Compound  Space group  Case  Method  Remark  Result
Cd4Se3S  Pmn21  S on Cd's site, site 2a at 0 0.83 0.48  r2SCAN+rVV10 with HSE06 band edges  further charges may be stable  charge-state transition level (2+/+) referenced to the VBM 0.11 eV; charge-state transition level (2+/+) under the CBM 1.62 eV; charge-state transition level (+/0) referenced to the VBM 0.49 eV; charge-state transition level (+/0) under the CBM 1.23 eV; charge-state transition level (0/2-) referenced to the VBM 1.42 eV; charge-state transition level (0/2-) under the CBM 0.30 eV
SrLaAsSe  R3m  vacancy on the As sublattice, in the growth that favours it most  r2SCAN+rVV10 with HSE06 band edges  further charges may be stable  formation energy E$_{f}$ of the defect with charge +3 for a Fermi level at the top of the valence band -1.98 eV; formation energy E$_{f}$ of the defect with charge +2 for a Fermi level at the top of the valence band -1.72 eV; formation energy E$_{f}$ of the defect with charge +1 for a Fermi level at the top of the valence band -0.50 eV; formation energy E$_{f}$ of the defect with charge 0 for a Fermi level at the top of the valence band 0.85 eV